At the HSE06 level, the silicon atom hopping along the O-Si⁴⁺-O linkage in model E of the amorphous SiO2 network (around site 32, Si-O-Si bond angles of 120° and 133°) at a strain of +1.5% shows an E_final − E_initial for the jump of 0.403 eV and a migration barrier of 2.02 eV. At the PET-MAD (a learned potential) level, the Ru (21-30) GB (model 2) with two vacancies (one at the open lattice site, one at the tight lattice site) shows an E_seg per defect of -0.528 eV, a grain-boundary energy γ_GB of 3.42 J/m2 and a GB expansion e_GB of 0.709 Å. According to r2SCAN (VASP, on a learned potential's structure, coarse mesh), a Σ5 (100) twist grain boundary in Mo (structure 2) has a grain-boundary energy γ_GB of 2.53 J/m2. According to PET-MAD (a learned potential), a Σ27(115) grain boundary in Ir with S for its roomy atom has an E_seg per defect of -1.93 eV and a GB expansion e_GB of 0.817 Å. According to LDA (SIESTA, on a learned potential's structure, basis: double-ζ polarised, mesh ang: 36, transmission mesh ang: 200), a Σ3(112) GB in pure Cu has a specific resistance AR of 0.1064 fΩ m². At the PET-MAD (a learned potential) level, the As diffusion step along (NH)_O–Si⁴⁺–O in Si(111)/SiO2 interface model D (around site 18, ∠Si–O–Si = 138° and 131°) shows a ΔE_f referenced to the same atom in the Si crystal of 3.88 eV and an E_final − E_initial for the jump of 1.36 eV. According to PET-OMATPES (a learned potential), a Σ5(310) grain boundary in Co with B in hole 1 and H in hole 2 and H in hole 3 and Si for its tight atom has an E_seg per defect of -0.766 eV, a grain-boundary energy γ_GB of -1.07 J/m2 and a GB expansion e_GB of 0.872 Å. At the r2SCAN level, Sb for Si in the film (site 1, with 1 Ti and 3 Si as neighbours) at a contact of amorphous Ti0.50Si0.50 on Si, sample 10 shows a dopant-induced volume change of 4.31 Å³, an energy remaining after the dopant is removed of 0.00072 eV and an absolute value of the volume change that persists after the dopant is removed of 0.014 Å³. According to PET-MAD (a learned potential), a (11-24) ruthenium grain boundary doped with S interstitially in void 1 and substitutionally on both the loosely and the tightly packed Ru site has an E_seg per defect of -1.13 eV, a grain-boundary energy γ_GB of 0.0218 J/m2 and a GB expansion e_GB of 1.75 Å. At the r2SCAN (VASP, relaxed) level, Se for Si in plane 1 (site 1, with 4 Si as neighbours) at a contact of amorphous Ti0.33Si0.67 on Si, sample 2 shows a bulk-to-site segregation energy of -1.52 eV, an electron SBH shift of -0.364 eV and a dopant-induced volume change of 8.91 Å³. At the HSE06 (VASP) level, oxygen on Ta(110) at +2% strain shows an O adatom adsorption energy (1/4 ML) of -5.46 eV and a ΔΦ at 1/4 ML of -0.43 eV. According to PET-MAD (a learned potential), C hopping along C(for Si³⁺)-C(for O)-C(for Si³⁺) at a Si(110)/SiO2 interface, model H (across 38: Si-O-Si 162°) has an E_final − E_initial for the jump of -0.548 eV and a migration barrier of 0.868 eV. According to PET-MAD (a learned potential, unrelaxed), substitutional B on Ge site 3 (2 Ti and 3 Ge neighbors) in layer 1 of the a-Ti0.50Ge0.50/Ge interface (sample 1) has a bulk-to-site segregation energy of 0.174 eV. At the HSE06 (VASP, on relaxed structures, arrangements: 3, test path: True) level, B migration along the Si⁰-Si³⁺-O path at a rough Si(001)/SiO2 interface (entry 61, Si-Si bond length 2.32 Å, Si-O-Si angle 171°) shows an E_final − E_initial for the jump of -0.144 eV and a migration barrier of 0.939 eV. At the HSE06 + spin-orbit coupling level, Se for Ge in plane 4 (site 5, with 2 Ge and 2 Si as neighbours) at a contact of amorphous Ti0.50(Si,Ge)0.50 on Si0.5Ge0.5, wide sample 4 shows a bulk-to-site segregation energy of -1.38 eV and an electron SBH shift of -0.230 eV. According to PET-MAD (a learned potential), Mg migration in the +2 charge state along O-Si⁴⁺-O in a-SiO2 (model A, around site 40, Si-O-Si angles 128° and 128°) has a defect formation energy relative to the atom in c-Si and an equally charged host of -2.02 eV and an E_final − E_initial for the jump of 1.55 eV. At the HSE06 (our DFT code) level, oxygen adsorbed on +5%-strained Al(111) with a subsurface Pt layer shows an O adatom adsorption energy (1/4 ML) of -4.84 eV, an E_ads(O) from 1/4 to 1/2 ML of -4.71 eV, an adsorption energy E_ads of the O added between 1/2 and 1 ML of -5.67 eV and a ΔΦ at 1/4 ML of 0.23 eV. According to PET-MAD (a learned potential), O adsorbed on monolayer Pt on Ir(111) after exposure to 1000 L of O2 at 250 K has an E_ads of the last O atoms of -1.02 eV and an E_ads,avg(O) of -1.34 eV. At the r2SCAN (VASP, relaxed, spin orbit: False) level, substitutional In on Si site 1 (1 Ti and 4 Si neighbors) in layer 2 of the a-Ti0.50Si0.50/Si interface (sample 3) shows a bulk-to-site segregation energy of -1.29 eV, an electron SBH shift of 0.193 eV and a dopant-induced volume change of 10.2 Å³. According to PET-MAD (a learned potential), atomic oxygen on the Mo monolayer supported on Ir/Pt(111) has an O adatom adsorption energy (1/4 ML) of -5.61 eV, an E_ads(O) from 1/4 to 1/2 ML of -5.36 eV, an adsorption energy E_ads of the O added between 1/2 and 1 ML of -4.81 eV and a vertical vibrational frequency of oxygen at a coverage of 1/4 monolayer of 516 1/cm. According to a tunnelling model on r2SCAN (VASP, relaxed), the Ga-doped a-Ti0.50(Si,Ge)0.50/Si0.5Ge0.5 contact (sample 10, dopant on Ge site 3 in plane 3, with 2 Ge and 2 Si neighbors) has a log base 10 of the area-specific contact resistance in Ω cm² of -9.17. According to PET-MAD (a learned potential), Tl hopping along Sn(for Si¹⁺)-O-Si⁴⁺ at a Si(110)/SiO2 interface, model A (across 33: Si-O-Si 160°) at -3.8% strain has a ΔE_f referenced to the same atom in the Si crystal of 0.0668 eV and an E_final − E_initial for the jump of 1.18 eV. At the PET-MAD (a learned potential) level, a Σ9(114) grain boundary in Cu with its roomy atom taken out and S for its tight atom shows an E_seg per defect of 0.188 eV and a GB expansion e_GB of 1.25 Å. According to PET-MAD (a learned potential), O2 on a monolayer of Zn on W(110), with oxygen at 1/4 ML has an O2 dissociation energy barrier ΔE‡ of 0.00 eV and a dissociative adsorption energy of O2 of -6.46 eV. At the r2SCAN (our DFT code, on a learned potential's structure) level, a Σ5(310) grain boundary in Mo with C in hole 1 shows a specific resistance AR of 1.683 fΩ m². At the r2SCAN level, the In-doped a-Ti0.50(Si,Ge)0.50/Si0.5Ge0.5 contact (sample 3, dopant on Ge site 3 in plane 4, with 3 Ge and 1 Si neighbors) shows a dopant-induced volume change of 0.276 Å³, an energy remaining after the dopant is removed of 0.0022 eV and an absolute value of the volume change that persists after the dopant is removed of 0.53 Å³. According to PET-MAD (a learned potential), the Pb hop via O-Si⁴⁺-O (Si(110)/SiO2 interface, model A, around site 8, ∠Si-O-Si 129°/153°, strain +5.0%) has a ΔE_f referenced to the same atom in the Si crystal of 1.86 eV and an E_final − E_initial for the jump of -0.918 eV. According to PET-MAD (a learned potential), the Σ5(310) Mo GB co-doped with O (interstitial position 2) and S (compact substitutional position) has an E_seg per defect of -2.36 eV and a GB expansion e_GB of 1.11 Å. According to PET-MAD (a learned potential), O2 on Ni(111) with 1/2 ML O* has an O2 dissociation energy barrier ΔE‡ of 0.00 eV and a dissociative adsorption energy of O2 of -2.67 eV. According to PET-OMATPES (a learned potential), a Σ3(111) grain boundary in Co with N for its tight atom, in a 4-fold cell has an E_seg per defect of 1.11 eV, a grain-boundary energy γ_GB of 0.961 J/m2 and a GB expansion e_GB of 0.542 Å. At the OrbMol (a learned potential, on PBE0 structures) level, the reaction between H3Si-OSiH3 and HF shows an activation energy of 0.789 eV and an energy of reaction of -0.204 eV. At the r2SCAN (VASP, relaxed) level, a-Zr0.50Si0.50/Si interface model 1 with Ga_Si in plane 4 (site 1, 4 Si in the first shell) shows a bulk-to-site segregation energy of -0.131 eV, an electron SBH shift of 0.677 eV and a dopant-induced volume change of -0.0458 Å³.